First-principles data

Q: What does DFT-LDA give for zinc substituting for cadmium (ZnCd) in chalcopyrite As2CdSi (space group I-42d, No. 122) (1 in 8) (remark: doubtful: it includes the strain energy of another functional's geometry)?
A: The substitution energy E_sub is -0.2 eV.

Task: estimate the GGA-PBEsol result for a neutral Mg vacancy in C15 MgZn2 (space group Fd-3m) (24-atom cell).
Answer: average DOS within approximately ±0.4 eV of the Fermi level 0.274 states/eV per atom

Q: What does GGA-PBEsol give for Al5GaN6(10-10) (space group P31m, No. 157) (9.4 Å film)?
A: The CBM depth below vacuum is 3.1 eV.

Q: What does GGA-PBE give for neutral hydrogen in an interstitial position (H_{i}) in diamond-cubic Ge (space group Fd-3m, No. 227) (32-atom cell) (remark: doubtful)?
A: The net spin magnetization integrated over the cell is 0.147 μB and the maximum spin magnetic moment on a single atom is 0.010 μB.